Computed values

With r2SCAN, we obtain for W2Re10C7 (P63/mmc) a magnetic moment of 0.00 μB per atom. Calculations on SnMoO3 (Pc) with r2SCAN+rVV10 yield a magnetic moment of 0.00 μB per atom. Calculations on CoPd₂ZrO₆ (P-1, no. 2) with r2SCAN yield a magnetic moment of 0.00 μB per atom. With r2SCAN, we obtain for cobalt monosilicide (Pnma, no. 62) a magnetic moment of 0.00 μB per atom. Calculations on Ti₆VMn₆Fe₂Ga₂Si (C2/m, no. 12) with r2SCAN yield a magnetic moment of 0.03 μB per atom. Calculations on MnFeN₂ (I-42d, no. 122) with PBEsol yield a magnetic moment of 0.00 μB per atom. Calculations on Ta₃C (P-1, no. 2) with r2SCAN yield a magnetic moment of 0.00 μB per atom. With r2SCAN+rVV10, we obtain for Cs₂SrSnI₆ (P2₁/c, no. 14) a magnetic moment of 0.00 μB per atom. With r2SCAN+U, we obtain for MnIn₂GaO₆ (P-6m2, no. 187) (remark: the magnetic order is undecided) a magnetic moment of 0.00 μB per atom. In experiments on BiFeO3 (perovskite), the saturation moment per atom is 0.01 μB (in a saturating field, 5 K, weak ferromagnetism of canted antiferromagnet, epitaxial film, SQUID magnetometry). With r2SCAN, we obtain for rhombohedral bismuth ferrite (R3c, no. 161) a magnetic moment of 0.00 μB per atom. Calculations on Ru3Se5F2 (Cm) with r2SCAN+rVV10 yield a magnetic moment of 0.00 μB per atom. With r2SCAN+U, we obtain for SrCu3Al2Os2O12 (Pn-3) a magnetic moment of 0.15 μB per atom.